Calculated properties

TiZn3 (Pm-3m), on the lattice of VZn3 by DFT (LDA) -> density of electronic states g(E) within roughly 0.2 eV on either side of the Fermi level 0.725 states/eV per atom, average band velocity magnitude at EF 3.748 10⁵ m/s
Rb2CdHfSe4 (P-6m2), -0.75% biaxial strain in the (0001) plane by DFT-PBE -> a-axis lattice constant 4.688 Å, c-axis lattice parameter 15.02 Å, mass per unit volume 4.518 g/cm³, average nearest-neighbor distance 2.771 Å, minimum distance from Se to its nearest neighbors 2.533 Å, first-shell Se bond distance (max.) 2.706 Å
La2ScAlO6 (P-6m2, hexagonal) by DFT-PBEsol -> lowest q = 0 optical phonon frequency ν_opt (minus sign if imaginary) -28.75 cm⁻¹
PtAgCuAl (Pmmm, orthorhombic), +2% biaxial strain in the (001) plane by EAM (force field) (remark: doubtful: it relaxed to a cell whose proportions differ from the given one's by over 8%) -> E_strain 4.855 meV atom⁻¹, mean in-plane normal stress in the tension-positive convention 2.515 GPa
La3YO6 (Pm, monoclinic), -1% biaxial strain in the (001) plane by SCAN -> theoretical energy gap 4.16 eV
CoCuIn3 (P3m1, trigonal), +2% biaxial strain in the (11-20) plane by SCAN -> density of electronic states g(E) within roughly 0.2 eV on either side of the Fermi level 0.377 states/eV per atom
TaNb3N4 (P-6m2, hexagonal), +1.5% uniaxial strain along [0001] by optB86b-vdW -> theoretical energy gap 0.00 eV
Ba3HfSn2O9 (P4/mmm, tetragonal), -2% biaxial strain in the (001) plane by PET-OMat-S (machine-learned potential) -> E_strain 11.74 meV atom⁻¹, mean in-plane normal stress in the tension-positive convention -6.633 GPa